Simulation summary

DFT-r2SCAN gives a neutral cesium vacancy defect (v_Cs) (site 1 of 2) in cesium potassium chloride (Cs₃KCl₄) (Cmmm, orthorhombic) (32-atom supercell, referenced to the pure elements) a formation energy of 5.5 eV.
PET-OMat-S (machine-learned potential) predicts that a neutral titanium-on-nickel antisite (Ti_Ni) (site 4 of 4) in titanium nickel germanide (Ti₅Ni₅Ge₆) (Pm, monoclinic) (32-atom supercell, referenced to the pure elements) has a formation energy of -0.8 eV.
DFT-PBEsol predicts that a neutral indium vacancy defect (v_In) (site 3 of 5) in Ag-In compound Ag₃In₅ (Pmm2, orthorhombic) (32-atom simulation cell, In-rich chemical potentials) has a formation energy of 0.3 eV.
DFT-r2SCAN predicts that a neutral tantalum vacancy defect (v_Ta) (next to 2 Ti) in Ti-Ta-Pt compound TiTa₅Pt₂ (P-4m2, tetragonal) (32-atom supercell, referenced to the pure elements) has a formation energy of 2.7 eV.
DFT-HSE06 gives a neutral Sn vacancy (site 3 of 3) in La2Ag3CuSn4 (P-4m2) (30-atom cell, from the pure elements) (remark: doubtful: it includes the strain energy of another functional's geometry) a formation energy of 1.1 eV.
rev-vdW-DF2 gives a neutral copper-on-arsenic antisite (Cu_As) (next to 3 Ni) in strontium nickel copper arsenide (Sr₂NiCuAs₂) (P-6m2, hexagonal) (24-atom supercell, referenced to the pure elements) (remark: doubtful: it includes the strain energy of another functional's geometry) a formation energy of 2.8 eV.
DFT-HSE06 gives a neutral oxygen vacancy defect (v_O) in strontium hafnium oxide (R-3, rhombohedral) (30-atom supercell, referenced to the pure elements) (remark: doubtful: it includes the strain energy of another functional's geometry) a formation energy of 6.7 eV.
DFT-r2SCAN predicts that a neutral gold-on-palladium antisite (Au_Pd) in Cr-Pd-Au compound CrPdAu₂ (P4/mmm, tetragonal) (32-atom supercell, referenced to the pure elements) has a formation energy of 0.3 eV.
WC predicts that the neutral bismuth self-interstitial (Biᵢ) in Cs-Sr-Mg-Bi compound Cs₂SrMgBi₂ (P-4m2, tetragonal) (24-atom supercell, referenced to the pure elements) (remark: doubtful: it includes the strain energy of another functional's geometry) has a formation energy of 0.7 eV.
MS-PBEl gives a neutral zinc-on-magnesium antisite (Zn_Mg) (12-fold site) in Sr-Mg-Zn compound SrMg₈Zn₄ (C2/m, monoclinic) (26-atom supercell, referenced to the pure elements) (remark: doubtful: it includes the strain energy of another functional's geometry) a formation energy of -0.2 eV.
WC predicts that a neutral sulfur vacancy defect (v_S) (site 6 of 8) in cadmium mercury zinc sulfide (Cd₃Hg₂Zn₃S₈) (P3m1, trigonal) (48-atom supercell, referenced to the pure elements) (remark: doubtful: it includes the strain energy of another functional's geometry) has a formation energy of 3.9 eV.
DFT-HSE06 predicts that a neutral cobalt vacancy defect (v_Co) in tungsten cobalt boride (W₃CoB₃) (Cmcm, orthorhombic) (42-atom supercell, referenced to the pure elements) (remark: doubtful: it includes the strain energy of another functional's geometry) has a formation energy of 1.1 eV.
MACE-MPA-0 (machine-learned potential) predicts that a neutral silicon vacancy defect (v_Si) (site 1 of 2) in iron aluminum silicide (Fe₂AlSi) (Pm-3m, cubic) (32-atom supercell, referenced to the pure elements) has a formation energy of 2.3 eV.
MACE-MPA-0 (machine-learned potential) predicts that a neutral vanadium-on-antimony antisite (next to 10 Ti) in titanium vanadium antimonide (Ti₁₀VSb₅) (C2, monoclinic) (32-atom supercell, referenced to the pure elements) has a formation energy of 2.1 eV.
DFT-PBEsol predicts that a neutral manganese vacancy defect (v_Mn) in hafnium manganese antimonide (Hf₅MnSb₂) (C2/c, monoclinic) (32-atom supercell, referenced to the pure elements) has a formation energy of 2.7 eV.
DFT-r2SCAN predicts that a neutral zinc-on-tin antisite (Zn_Sn) in zinc tin selenide (Zn₂SnSe₄) (P-42m, tetragonal) (28-atom supercell, referenced to the pure elements) has a formation energy of 1.5 eV.
r2SCAN+rVV10 gives a neutral selenium-on-tungsten antisite (Se_W) (site 2 of 2) in NbW₃S₆Se₂ (P-6m2, hexagonal) (36-atom supercell, referenced to the pure elements) a formation energy of 5.8 eV.
DFT-HSE06 predicts that the neutral silicon self-interstitial (Siᵢ) in strontium magnesium palladium silicide (Sr₂MgPd₄Si₃) (P-4m2, tetragonal) (40-atom supercell, referenced to the pure elements) (remark: doubtful: it includes the strain energy of another functional's geometry) has a formation energy of 1.1 eV.
MACE-MPA-0 (machine-learned potential) predicts that a neutral N-on-C antisite in Cs2LiCoC6N6 (Fm-3m) (32-atom cell, from the pure elements) has a formation energy of 0.0 eV.
SevenNet-0 (machine-learned potential) predicts that a neutral nickel vacancy defect (v_Ni) (site 2 of 4) in hafnium nickel silicide (HfNi₉Si₂) (P4/mmm, tetragonal) (48-atom supercell, referenced to the pure elements) has a formation energy of 0.8 eV.
DFT-r2SCAN predicts that a neutral Se interstitial in YZrPSe (R3m) (28-atom cell, from the pure elements) has a formation energy of 2.4 eV.
r2SCAN+SOC gives a neutral Zr vacancy (site 1 of 2) in Hf4Zr3C7 (R-3m) (42-atom cell, from the pure elements) (remark: doubtful: it includes the strain energy of another functional's geometry) a formation energy of 9.8 eV.
N12 gives a neutral manganese-on-nickel antisite (Mn_Ni) in Mn-Fe-Ni compound Mn₅FeNi₄ (P4/m, tetragonal) (30-atom supercell, referenced to the pure elements) (remark: doubtful: it includes the strain energy of another functional's geometry) a formation energy of 0.6 eV.
WC predicts that a neutral aluminum vacancy defect (v_Al) (next to 2 As and 2 P) in In₃Al₂P₃As₂ (Imm2, orthorhombic) (30-atom supercell, referenced to the pure elements) (remark: doubtful: it includes the strain energy of another functional's geometry) has a formation energy of 4.4 eV.
DFT-r2SCAN gives a neutral sulfur vacancy defect (v_S) (next to 1 Ga and 2 In) in InGaSTe (Pm, monoclinic) (32-atom supercell, referenced to the pure elements) (remark: doubtful: it includes the strain energy of another functional's geometry) a formation energy of 2.5 eV.
HSE06+D3(BJ) gives the neutral scandium self-interstitial (Scᵢ) in scandium hafnium telluride (ScHf₃Te₈) (C2/m, monoclinic) (24-atom supercell, referenced to the pure elements) (remark: doubtful: it includes the strain energy of another functional's geometry) a formation energy of -3.3 eV.
DFT-PBEsol gives a neutral iron vacancy defect (Va_Fe) (site 3 of 3) in V-Fe-Al compound V₃Fe₃Al₂ (R3m, rhombohedral) (32-atom supercell, referenced to the pure elements) a formation energy of 3.0 eV.
SevenNet-0 (machine-learned potential) predicts that a neutral gold-on-silver antisite (Au_Ag) (site 7 of 8) in Au-Ag-In compound AuAg₈In₃ (P3m1, trigonal) (48-atom supercell, referenced to the pure elements) has a formation energy of -0.2 eV.
DFT-PBEsol predicts that a neutral barium vacancy defect (v_Ba) in Ba-Ga-Sn compound Ba₂Ga₃Sn₅ (P-4m2, tetragonal) (30-atom supercell, referenced to the pure elements) has a formation energy of 2.7 eV.
vdW-DF3-opt1 gives a neutral selenium vacancy defect (v_Se) (site 1 of 4) in cadmium zinc selenide (Cd₃ZnSe₄) (Pm, monoclinic) (32-atom supercell, referenced to the pure elements) (remark: doubtful: it includes the strain energy of another functional's geometry) a formation energy of 2.8 eV.
DFT-PBEsol gives a neutral germanium-on-cobalt antisite (Ge_Co) in lanthanum cobalt germanide (La₅Co₂Ge) (Fmmm, orthorhombic) (32-atom supercell, referenced to the pure elements) a formation energy of -1.7 eV.
vdW-DF-cx gives a neutral tellurium vacancy defect (v_Te) (site 3 of 3) in Sn₄SeTe₃ (P2/c, monoclinic) (32-atom supercell, referenced to the pure elements) (remark: doubtful: it includes the strain energy of another functional's geometry) a formation energy of 2.3 eV.